{"compound": "Co2CuSnGe", "space_group": "Pmma", "method": "GGA-PBEsol", "shear modulus [GPa]": 70, "Young's modulus [GPa]": 185}
{"compound": "Mg5Ta4O15", "space_group": "P-3c1", "method": "r²SCAN", "shear modulus [GPa]": 44, "Young's modulus [GPa]": 123}
{"compound": "Ti2S3", "space_group": "C2/m", "method": "r²SCAN", "shear modulus [GPa]": 61, "Young's modulus [GPa]": 148}
{"compound": "Ag16Hg8CrSi7O32", "space_group": "P1", "method": "r²SCAN", "shear modulus [GPa]": 16, "Young's modulus [GPa]": 43}